| Crystal | Symmetry | Case | Method | Surface formation energy [J/m2] |
|---|---|---|---|---|
| Ca₂₃ZnSn₄O₃₂ (110) surface | Cmmm | - | r²SCAN | 0.78 |
| Hf₃Pd₄As₄ (110) surface | Immm | - | r²SCAN | 0.77 |
| Th₂Al (332) surface | I4/mcm | - | r²SCAN | 1.26 |
| Sr₂NiNbO₆ (121) surface | I4/m | - | r²SCAN | 1.08 |
| LuPt₂Si₂ (112) surface | I4/mmm | - | r²SCAN | 1.37 |
| NiPt₈ (411) surface | I4/mmm | - | r²SCAN | 1.84 |
| BaTb₂PdO₅ (201) surface | P4/mbm | - | r²SCAN | 1.52 |
| Cu₂MgO₄ (001) surface | I4₁/amd | - | r²SCAN | 0.79 |
| Cs₃Au₂ (001) surface | Pnma | - | r²SCAN | 0.13 |
| CaZn₅ (0001) surface | P6/mmm | - | r2SCAN+rVV10 | 1.38 |
| RuTa₃S₈ (010) surface | Imm2 | - | r²SCAN | 0.05 |
| Sc₈Ti₉WB₃₆ (01-12) surface | R-3m | - | r²SCAN | 2.88 |
| Cs₂MnS₂ (110) surface | Ibam | - | r²SCAN | 0.18 |
| CaMg₂Bi₂ (20-21) surface | P-3m1 | - | r²SCAN | 0.54 |
| W3Al | Pm-3n | (111) surface | r²SCAN | 3.40 |
| Ti₃NiAl₂N (211) surface | Fd-3m | no spin | r²SCAN | 2.38 |